Simulation summary

When Ta2Ni2H3 (space group Cm) is calculated with r2SCAN meta-GGA, the energy of formation is -0.2 eV/atom.
When RhCoCa₂H₆ (space group Fm3̄m) is calculated with r2SCAN meta-GGA, the computed band gap is 0.0 eV.
When PtIrAcRa (space group P3m1) is calculated with PBEsol with the coupling to phonons, the Sommerfeld coefficient γ is 3.76 mJ/(mol K²).
When CrBaS₂ (space group P4/nmm) is calculated with HSE06 hybrid DFT, the computed band gap is 1.1 eV.
In the lab, MoO3 (Pnma) shows a refractive index of 2.3. We ran HSE06+D3, of the electrons alone, at long wavelengths on molybdic anhydride (space group P2₁) and found that its refractive index is 2.167 and its birefringence is 0.340.
When C3H3O3N3 (space group R32) is calculated with optB86b-vdW, the volume is 10 Å³/atom.
We ran HSE06 hybrid DFT on Nb₃Ga₃Si₂O₁₃ (space group P6̄2m) and found that its computed least direct gap is 2.14 eV.
When LiAgTe (space group Pnma) is calculated with r2SCAN meta-GGA, the energy of formation is -0.6 eV/atom.
We ran DFT (PBEsol) on IrRh₆Mg (space group Fm3̄m) (wavelength: 633, thickness: 10) and found that its least plasma energy over polarisations is 7.15 eV, its ratio of the second-greatest to the greatest of the three principal plasma energies is 1, its reflectance at 633 nm is 83 %, its plasmonic quality −ε1/ε2 at 633 nm is 1.39, its lightness L* is 92 and its redness a* is 0.00.
When CdI2-type titanium(IV) telluride is calculated with r2SCAN meta-GGA, the plasma energy in r2SCAN is 2.38 eV, the phonon-limited resistivity at 77 K by Ziman's formula in r2SCAN is 15.27 μΩ cm, the rise of the phonon-limited resistivity with temperature at 300 K in r2SCAN is 0.35 % per K, the Drude lifetime of the electrons at 300 K in r2SCAN is 9.8 fs, the ratio of the highest to the lowest resistivity by direction is 7.56 and the phonon-limited resistivity at 300 K along the best direction is 62.66 μΩ cm.
When HfTl₂F₆ (space group P3̄m1) is calculated with r2SCAN meta-GGA, the density is 7.51 g/cm³, the energy above competing phases is 10 meV/atom and the cohesive energy is 4.92 eV/atom.
When RhBaN (space group P4/mmm) is calculated with PBE+D3, the lowest plasma frequency of any direction is 0.96 eV, the highest plasma frequency of any direction is 8.52 eV, the root-mean-square Fermi velocity is 7.73 10⁵ m/s, the resistivity times mean free path is 15.8 10⁻¹⁶ Ω m², the resistivity times mean free path, along the best axis is 5.5 10⁻¹⁶ Ω m² and the resistivity times mean free path, along the worst axis is 262.2 10⁻¹⁶ Ω m².